Within DFT (PBE), tetragonal Y2RhZn (P4/mmm) (remark: without LO-TO splitting) is found to have a maximum zone-center phonon frequency (no LO-TO splitting) of 178 cm^-1.

Within MACE-MPA-0+D3(BJ) (machine-learned potential), tetragonal CdSn3O4 (P4mm) (remark: without LO-TO splitting) is found to have a maximum zone-center phonon frequency (no LO-TO splitting) of 484 cm^-1.

Within DFT (PBEsol), orthorhombic Cs2Pb2Cl3Br3 (Pmmm) (remark: without LO-TO splitting) is found to have a maximum zone-center phonon frequency (no LO-TO splitting) of 212 cm^-1.

tetragonal CsKHCl (P4mm) (under uniaxial strain of +2.4% in the [001] direction) was studied in DFT (PBEsol) (remark: without LO-TO splitting), where its maximum zone-center phonon frequency (no LO-TO splitting) equals 554 cm^-1.

Within DFT (PBEsol), tetragonal Ga2AlPAs2 (I-4m2) (remark: without LO-TO splitting) is found to have a maximum zone-center phonon frequency (no LO-TO splitting) of 387 cm^-1.

Within PET-MAD-S 1.6 (machine-learned potential), monoclinic CrTiRu2O8 (P2/m) (remark: without LO-TO splitting) is found to have a maximum zone-center phonon frequency (no LO-TO splitting) of 774 cm^-1.

Within rigid-ion Morse (force field), tetragonal Ba4SrO5 (I4/mmm) (remark: without LO-TO splitting) is found to have a maximum zone-center phonon frequency (no LO-TO splitting) of 456 cm^-1.

trigonal WNbS3Se (P3m1) was studied in optB88-vdW (remark: without LO-TO splitting), where its maximum zone-center phonon frequency (no LO-TO splitting) equals 408 cm^-1.